DFT-r2SCAN predicts that Y₄SiS₃ (I4/mmm, no. 139) has a plasma frequency of 4.47 eV, a rms Fermi velocity of 7.38 ×10⁵ m/s, a resistivity times mean free path of 18.9 ×10⁻¹⁶ Ω m², a lowest plasma frequency of 3.93 eV, a highest plasma frequency of 4.72 eV and a resistivity times mean free path along best axis of 17.2 ×10⁻¹⁶ Ω m².

DFT-r2SCAN gives SrAu₂ (I4₁/amd, no. 141) a field gradient Vzz (Sr) of 3.09 ×10²¹ V/m², a field gradient's asymmetry (Sr) of 0.00, a quadrupole coupling size (Sr) of 22.8 MHz and a highest NQR line (Sr) of 3.80 MHz.

r2SCAN+rVV10 predicts that ordered YSBr₀.₅Cl₀.₅ (Pmm2, no. 25) has an electron mass (along a) of 0.65 m_e, an electron mass (along c) of 0.99 m_e and an electron mass (along b) of 1.8 m_e.

DFT-r2SCAN predicts that LaMg₄Cu₂ (Cmmm, no. 65) has an electrons per atom (filled shells, La 5d) of 2.5, a band centre from the Fermi level (filled shells, La 5d) of -1.78 eV, an electrons per atom (filled shells, La 4f) of 0.1, a band centre from the Fermi level (filled shells, La 4f) of -1.43 eV, an electrons per atom (filled shells, Cu 3d) of 9.8 and a band centre from the Fermi level (filled shells, Cu 3d) of -3.05 eV.

r2SCAN+rVV10 predicts that Tl₂Hg₂PaI₆ (C2/m, no. 12) has an electron mass (at 5° from [101]) of 11 m_e and an electron mass (at 5° from [10−1]) of 40 m_e.

DFT-r2SCAN gives La₃Cu₄Ga₄ (Immm, no. 71) a formation energy of -0.5 eV per atom.

DFT-r2SCAN gives HfTcRhSn (F-43m) a states at the Fermi level of 0.036 per eV per atom.

r2SCAN+rVV10 gives C11H18CdO10 (P-1) an elastic constant (C45) of -2.1 GPa, an elastic constant (C46) of -2.7 GPa and an elastic constant (C56) of 0.6 GPa.